Within r2SCAN+rVV10, initially clean InP(110) with 2.0 adsorbed HF molecules per nm² (1.47 nm² slab cell) (remark: a rebuilt layer, which a real surface needn't reach) is found to have a mean atoms-in-molecules (AIM) charge on added F attached to 2 In and sitting more than 0.6 Å below the highest of them of -0.80 e and an average F-In bond length for added F bonded to 2 In (at least one of them more than 0.6 Å above the F) of 2.162 Å.
Within rev-vdW-DF2, the SiHCl3/TiSi2(021) adsorption system (C49 phase, Si outermost layer, axes ordered a < c < b) is found to have a change in zero-point energy upon adsorption of 0.02 eV, a net Bader charge of the adsorbate of -0.05 e, a work function shift on adsorption at 1 adsorbate per 1.36 nm² of -0.25 eV and a highest harmonic vibrational frequency of the adsorbate of 2235 cm-1.
Within r2SCAN+rVV10, trifluoroacetylacetone (enol) adsorbed on hydroxylated monoclinic ZrO2(-111), with 4.5 bridging OH per nm² (intact molecule, surface coverage 0.75 nm^-2) (remark: at best metastable, as a reacted form is lower in r2SCAN+rVV10; a bond of the surface opens) is found to have an E_def,surf of 2.91 eV, an adsorbate preparation energy of 2.41 eV, an interaction energy of adsorbate and substrate frozen in their adsorbed geometries of -7.02 eV and a dispersion component of the adsorption energy from the nonlocal correlation functional of -0.56 eV.
cyclo[C(C(CH)(CH2))CH(O)CHC(C)CHCH]* + O* → cyclo[C(C(C)(CH2))CH(O)CHC(C)CHCH]* + OH* on Ru(0001) was studied in harmonic transition-state theory on r2SCAN+rVV10//rev-vdW-DF2 (remark: the same calculation in rev-vdW-DF2 missed its lab check on barriers), where its log₁₀(k1/s⁻¹), forward step, per site with θ = 1 for each adsorbed reactant, T = 200 °C equals -3.0, its log₁₀(k1/s⁻¹), forward step, per site with θ = 1 for each adsorbed reactant, T = 300 °C equals -0.2, its log₁₀(k1/s⁻¹), forward step, per site with θ = 1 for each adsorbed reactant, T = 400 °C equals 1.8 and its log₁₀(k_−1/s⁻¹), reverse step, per site with θ = 1 for each reacting adsorbate, T = 300 °C equals 3.7.
An In atom (bonded to 5 O at 2.05 to 2.42 Å) in low-density a-InGaZnO4 (ρ = 4.75 g/cm³) (quenched sample no. 7, free of defects) was studied in DFT (r2SCAN) (remark: such values missed their lab check, which had only other elements; a learned potential made the glass), where its ¹¹⁵In quadrupolar coupling constant C_Q equals 427 MHz and its η (EFG) equals 0.39.
Within DFT-PBEsol, GaN, layered hexagonal, buckling suppressed by constraint, Y dopant on 33.3% of cation sites (+3% biaxial strain relative to the wurtzite phase's (0001) plane, one Ga32Y16N48 SQS cell) (remark: not checked against measurements) is found to have an energy difference from the wurtzite film, E − E_film(wurtzite) of 199.8 meV per formula unit.
Within rev-vdW-DF2, an ordered monolayer of the phosphonic acid C6H7O3P (R-PO(OH)2 → RPO3H* + H*, R = phenyl, H* on a surface anion) on adsorbate-free monoclinic HfO2(001) surface (2.53 molecules per square nanometre, with 2 in the computational cell) (remark: not checked against measurements; protons moved, so the layer isn't quite the equation's product; includes a rearrangement of the surface) is found to have an energy change per molecule on reaction of the gas with the uncoated surface (negative if energy is released) of -4.04 eV and an areal reaction energy ΔE/A (uncoated surface and gas as reference, ΔE < 0 favorable) of -10.2 eV/nm².
orthorhombic ScRuSi ((011)-oriented single crystal, current in the (011) plane at 90° to [100], completely diffuse boundary scattering at the surfaces) was studied in r2SCAN + a Boltzmann size-effect model (remark: not checked against measurements; its bulk resistivity comes from a calculation that missed its lab check), where its resistivity of a 5 nm wide square wire at 295 K equals 83.8 μΩ-cm, its resistivity of a 10 nm wide square wire at 295 K equals 72.6 μΩ-cm and its resistivity of a 20 nm wide square wire at 295 K equals 67.3 μΩ-cm.
F on O's site in amorphous In-Ga-Zn oxide (In:Ga:Zn = 10:1:1) (mean over sites) was studied in DFT (r2SCAN) (remark: a learned potential made the glass; not checked against measurements), where its V_O filling energy per ½F2 (charge +2 vacant, +1 occupied, εF at the CBM, negative if energy is released) equals -4.25 eV.
L21 Cu2ZrAl (at the r2SCAN equilibrium geometry) was studied in HSE06 + Boltzmann transport with a constant relaxation time (remark: the same calculation in r2SCAN missed its lab check on Hall coefficients for a constant mean free path), where its ordinary low-field Hall coefficient RH at 295 K (negative for electrons) equals -2.05 ×10⁻¹⁰ m³/C.
the gas-phase dissociative electron attachment e⁻ + pyrrole → C4H4N⁻ (SMILES C1=C[N]C=C1) + H was studied in r2SCAN-D4//ωB97X-D3(BJ) (remark: not checked against measurements), where its thermodynamic threshold energy at 0 K equals 1.91 eV.
the gas-phase reaction WH6 + NH3 → WH5(NH2) + H2 was studied in PBE0-D3(BJ), where its size of the imaginary frequency along the reaction coordinate at the transition state equals 1395 cm-1, its r‡(N···H), breaking equals 1.276 Å, its r‡(W···H), breaking equals 1.869 Å, its d‡(H···H), forming bond equals 1.081 Å and its internuclear distance of the partially formed W-N bond in the activated complex equals 2.086 Å.